Computed values

ferrous dititanate (#15), evaluated at temperature T = 300 K by r2SCAN+U → κ_ph 6.0 W/(m K), k_L (no isotope scattering) 6.1 W/(m K), lattice thermal conductivity at a grain size of 100 nm 4.5 W/(m K), phonon thermal diffusivity 2.1 mm²/s, isochoric heat capacity per unit volume 2.92 MJ/(m³ K), heat-capacity-weighted phonon–phonon linewidth in per cent of frequency 3.0
Ba3Bi2FeO9 (#164), evaluated at temperature T = 300 K by r2SCAN+U (remark: metallic, and in good metals electrons carry most of the heat; the lattice part leaves out scattering by electrons, so may be too high) → a-axis lattice thermal conductivity 2.4 W/(m K), lattice thermal conductivity along the b axis 2.4 W/(m K), lattice thermal conductivity along the c axis 2.1 W/(m K)
Cu2NiO3 (#59), evaluated at temperature T = 600 K by r2SCAN+U → κ_ph 8.7 W/(m K), k_L (no isotope scattering) 8.8 W/(m K), lattice thermal conductivity at a grain size of 100 nm 5.4 W/(m K), phonon thermal diffusivity 2.2 mm²/s, isochoric heat capacity per unit volume 3.99 MJ/(m³ K), heat-capacity-weighted phonon–phonon linewidth in per cent of frequency 3.9
matlockite-type samarium oxide chloride, evaluated at temperature T = 300 K by r²SCAN → a-axis lattice thermal conductivity 7.8 W/(m K), lattice thermal conductivity along the b axis 7.8 W/(m K), lattice thermal conductivity along the c axis 1.9 W/(m K)